Cd4 Mg2 Se1 Te5 (Cm); LDA; mean electron effective mass: 0.09 m_e
C7H7ClO4 (P-1), at 0.5 gigapascals; OFR2 (remark: doubtful); mean electron effective mass: 6.64 m_e
C32H30O8S2 (P-1), at 1 gigapascals; rVV10 (remark: doubtful: the k-points may have missed a band edge, or a crossing of bands); mean electron effective mass: 4.04 m_e
C14H8S2 (P21/c); HSE12; mean electron effective mass: 1.92 m_e
15R-ZnS (R3m), +2.25% shear strain between [1-100] and [11-20]; r²SCAN; mean electron effective mass: 0.20 m_e; vs experiment: unstrained ZnS (phase not stated): electron mass 0.28 m_e (300 K)
C4H12Ag2N4O8Pt (P21/c), at 1 gigapascals; rVV10; mean electron effective mass: 1.75 m_e
Co5 P5 Ta4 (I-4), at 4 gigapascals; r²SCAN (remark: doubtful); mean electron effective mass: 2.61 m_e
Bi5 S4 Sb1 Te5 (P3m1); r2SCAN+D3(BJ); mean electron effective mass: 0.20 m_e
Ca1 Hf1 O6 Pb2 (F-43m); PBEsol; mean electron effective mass: 0.36 m_e
As5 Ga6 P1 (C2), +1% uniaxial strain parallel to [100]; HSE06; mean electron effective mass: 0.07 m_e
Br1 Cl2 Rb1 (R-3m); rSCAN; mean electron effective mass: 1.08 m_e
As4 Cl4 S2 Se1 Te1 (Cm); r2SCAN+D3(BJ); mean electron effective mass: 0.56 m_e
Al2 S1 Se2 (Cc), +1% uniaxial strain parallel to [001]; HSE06; mean electron effective mass: 0.26 m_e
C16H11BrO (P1); rVV10 (remark: doubtful); mean electron effective mass: 5.76 m_e
TlGaTe2 (thallium gallium telluride) (Ama2), in the CsGaTe2 lattice; r²SCAN; mean electron effective mass: 0.54 m_e
CsRbH2Cl4 (I422), at 1 GPa; PBEsol; mean electron effective mass: 0.42 m_e
As1 Ba1 O6 Sb1 (P312); SCAN; mean electron effective mass: 0.44 m_e
Mg2SnO4 (C2/m), +0.75% uniaxial strain along [100]; r²SCAN; mean electron effective mass: 0.32 m_e
Be1 Ca1 O2 (I-42d); mBJ; mean electron effective mass: 2.57 m_e
Ag1 Au1 K2 O2 (C2/m); EV93 (remark: doubtful); mean electron effective mass: 0.86 m_e
In2O3 (indium oxide) (Cmc21), +3% biaxial (001) strain at constant perpendicular cell length; r²SCAN; mean electron effective mass: 0.27 m_e; vs experiment: unstrained In2O3 (cubic, Ia-3): electron mass 0.3 m_e
CsPbI3 (Cmcm), on the lattice of TlPbI3; LAK; mean electron effective mass: 0.51 m_e
ZnTe (zinc telluride) (P6422), at 2 gigapascals; HSE06 (remark: doubtful); mean electron effective mass: 0.10 m_e; vs experiment: ZnTe (F-43m) at ambient pressure: electron mass 0.124 m_e
Au1 Na3 Te2 (I4132); TASK; mean electron effective mass: 0.35 m_e
SnSi4C5 (P3m1); HLE17; mean electron effective mass: 0.40 m_e
Pb1 Se1 Te2 Zn2 (P3m1); PBEsol; mean electron effective mass: 0.40 m_e
InSeI (indium selenoiodide) (P3m1), in the InSeBr lattice; MS2; mean electron effective mass: 0.37 m_e
Pt1 S6 Sn1 Zr1 (P3m1), under biaxial strain of +0.5% in the (0001) plane; r2SCAN+D3(BJ); mean electron effective mass: 0.60 m_e
ScHfNO2 (I212121), +2% biaxial strain in the (001) plane; mBEEF; mean electron effective mass: 0.73 m_e
Cd1 Mg2 Te4 Zn1 (I-42m), under biaxial strain of -2% in the (001) plane; r²SCAN; mean electron effective mass: 0.16 m_e
AsOF (P21), +1% biaxial strain in the (010) plane, other dimensions held; PBEsol+D3(BJ); mean electron effective mass: 1.13 m_e
Ag2 Mg1 Se4 Zr1 (I-4); PBEsol; mean electron effective mass: 0.76 m_e